| Crystal | Symmetry | Case | Theory | Remark | Result | experimental value |
|---|---|---|---|---|---|---|
| GaCe | Pm-3m, #221 | - | OFR2 | - | DOS within ~0.2 eV of E_F 1.203 states/eV per atom; mean magnitude of the group velocity on the Fermi surface 1.402 10⁵ m/s; spin polarisation near the Fermi level 72.64 %; maximum spin magnetic moment on a single atom 0.729 Bohr magnetons | - |
| AlCu3Ni3Ag | R3m, #160 | - | DFT-LDA | - | DOS within ~0.2 eV of E_F 0.559 states/eV per atom | - |
| ω-Ti | - | - | rMS-RPBEl | doubtful: the average over energy may be far from the value at the Fermi level itself, and can even change the other way | DOS within ~0.2 eV of E_F 0.867 states/eV per atom | - |
| TiZrTe4 | P2/m, #10 | -2% strain applied along the [001] axis | HSE06+D3(BJ) | doubtful | DOS within ~0.2 eV of E_F 0.202 states/eV per atom | - |
| CoCuInSb | P2/m | on the lattice of CoAuInSb | DFT-LDA | - | DOS within ~0.2 eV of E_F 0.716 states/eV per atom | - |
| Pt3TeSe3S2 | Cm | -1.5% biaxial strain in the (010) plane | GGA-PBEsol | - | DOS within ~0.2 eV of E_F 0.218 states/eV per atom; strain energy per atom 3.689 meV per atom; mean in-plane stress σ_∥ (positive = tensile) -1.806 GPa | - |
| Cu4Zn2Ru | R3m, #160 | - | r²SCAN | - | DOS within ~0.2 eV of E_F 0.490 states/eV per atom | - |
| Ni2CuIO6 | R3, #146 | - | r²SCAN | - | DOS within ~0.2 eV of E_F 0.298 states/eV per atom; spin polarisation near the Fermi level -75.39 %; maximum spin magnetic moment on a single atom 1.671 Bohr magnetons | - |
| Al3NiTi2 | Cmmm, #65 | - | GGA-PBEsol | - | DOS within ~0.2 eV of E_F 0.771 states/eV per atom | - |
| FeCo | Cmme, #67 | - | DFT-LDA | - | DOS within ~0.2 eV of E_F 1.299 states/eV per atom; mean magnitude of the group velocity on the Fermi surface 2.507 10⁵ m/s; spin polarisation near the Fermi level -49.91 %; maximum spin magnetic moment on a single atom 2.324 Bohr magnetons | FeCo (Pm-3m): ordered moment 2.8 μB (for Fe, ordered alloy, approximate, neutron diffraction and magnetization) |
| AuV2 | C2/m, #12 | - | HISS | - | DOS within ~0.2 eV of E_F 0.516 states/eV per atom | - |
| V3Al | P63/mmc | - | r²SCAN | - | DOS within ~0.2 eV of E_F 1.331 states/eV per atom | - |